Calculated properties

1. loss of Cl⁻ from ClCO on gas-phase electron attachment to leave neutral CO: B2GP-PLYP-D3(BJ)//ωB97X-D3(BJ) (remark: not checked against measurements) 0 K thermochemical limit for the reaction -3.20 eV
2. neutral Mg atom interacting with a neutral Hf atom in vacuum, lowest state found, E(AB) − E(A) − E(B): scalar-relativistic Hartree-Fock (remark: not checked against measurements) interatomic potential energy U(r) at r = 0.6 Å 684.6 eV, interatomic potential energy U(r) at r = 0.7 Å 397.0 eV, interatomic potential energy U(r) at r = 0.8 Å 246.9 eV
3. gas-phase reaction Sn(OEt)4 + H2S → Sn(OEt)3(SH) + EtOH: CCSD(T)//PBE0-D3(BJ) (remark: not checked against measurements) reaction enthalpy ΔH<sub>r</sub> at T = 298 K -30.5 kJ/mol
4. gas-phase dissociative ionization e⁻ + Zr(OMe)3 → Zr(OMe)2 + OCH3⁺ (rearranged) + 2 e⁻: CCSD(T)//ωB97X-D3(BJ) (remark: not checked against measurements; a ground state's spin is unsure) 0 K thermochemical limit for the reaction 12.37 eV
5. otherwise H-covered Si(110), band of the Si-H stretch of SiH bonded to three Si (2 modes per cell) at the reacting site before the step PH3(g) → PH2* + H* (at two bonded surface atoms (bare Si and bare Si)), 1.3 nm² cell: GGA-PBEsol avg. bond length (stretching bonds) 1.509 angstrom
6. InGaZnO<sub>4</sub> (IGZO) (#10), V<sub>Ga</sub>-W<sub>In</sub> pair, cation-ordered structure, lowest-energy configuration for each charge state: HSE (remark: the supercell may bias an open shell's anisotropy; it may have changed its form; not checked against measurements) ε(+2/+1) − E<sub>VBM</sub> at ΔV/V = +1.5% (hydrostatic) 0.743 eV, (+2/+1) charge transition level above the VBM at -2% biaxial strain in the (001) plane 0.769 eV
7. the aqueous cleavage of the Si-As bond of Si(OH)3-AsH2 (a cluster model of arsenic-doped silicon) by HF, 3 further explicit waters, etchant at 1 mol/L, associative path: LC-ωPBE-D3(BJ)/SMD//B3LYP-D4 (remark: this method missed its lab check) largest free energy barrier at 25 °C measured from the reactants or any preceding minimum 65.3 kJ/mol, common logarithm of the transition-state theory (TST) rate per bond per second in 1 molar etchant at 25 °C 1.4
8. zinc-blende BP (F-43m), interstitial C, charge +1, 1 unpaired electron, no free-carrier scattering: r2SCAN + T-matrix and Boltzmann transport (remark: this method missed its lab check on dopants that give free carriers; leaves out scattering by the defect's spin or reorientation) lattice heat conductivity for 1 × 10¹⁷ defects per cubic centimetre at room temperature 471 W/(m·K), lattice thermal conductivity at room temperature for a defect concentration of 1 × 10¹⁸ cm⁻³ 457 W/(m·K), lattice heat conductivity for 1 × 10¹⁹ defects per cubic centimeter at room temperature 372 W/(m·K), lattice contribution to the thermal conductivity at room temperature with 1 × 10²⁰ defects per cm³ 196 W/(m·K), κ<sub>lat</sub>(300 K) at a defect concentration of 1×10²¹ cm⁻³ 74.6 W/(m·K)
9. octafluorocyclobutane adsorbed on amorphous SiO2 with 4.1 OH per nm², intact molecule, surface coverage 0.69 nm^-2: HSE06-D3//r2SCAN+rVV10 (remark: the same calculation in r2SCAN+rVV10 missed its lab check; one small patch, and a learned potential made the glass; the surface is metastable, as it has a lower form) energy of adsorption, negative when adsorption is favorable -0.45 eV
10. amorphous indium zinc oxide with an atomic In:Zn ratio of 1:3, H atom (neighbours Zn at 1.68 Å (which has 3 O), Zn at 1.78 Å (3 O); nearest O at 2.66 and 2.71 Å; H at 1.98 Å) with the most spin in its sphere at an O vacancy holding two H (charge +1; as two H on metals; the missing O was bonded to 1 In and 3 Zn; nearest metals Zn at 1.9 Å, Zn at 2.1 Å, Zn at 2.2 Å, In at 2.4 Å and Zn at 3.0 Å): HSE06 on r2SCAN geometries (remark: a learned potential made the glass; the structure isn't a minimum in HSE06; this form is never the stable one in HSE06) isotropic ¹H HFCC 631 MHz, ¹H hyperfine coupling tensor principal component (smallest in magnitude) 628 MHz, ¹H hyperfine coupling tensor principal component (intermediate in magnitude) 630 MHz, principal value of A(¹H) with the largest magnitude 634 MHz
11. β-silicon nitride, V<sub>Si</sub>, charge -1, spin 1/2, about C1 symmetry, nucleus: N with 2 Si at 1.63 Å, 3.18 Å from the atom with the most spin: HSE ¹⁴N isotropic hyperfine coupling constant 6.30 MHz, b(¹⁴N) in A∥ = a + 2b 1.38 MHz, quadrupolar coupling constant C<sub>Q</sub> for nitrogen-14 0.88 MHz, η<sub>EFG</sub> 0.49, atomic spin population (Voronoi partitioning) 0.026 electrons, PAW-sphere s spin population of the atom 0.002 electrons
12. the reaction AlH(Cp)* → AlH* + (Cp)* on Al/Rh-terminated RhAl(110): RPBE//rev-vdW-DF2 (remark: this method puts whole depositions too far uphill) Δ<sub>r</sub>E for separately adsorbed species -0.07 eV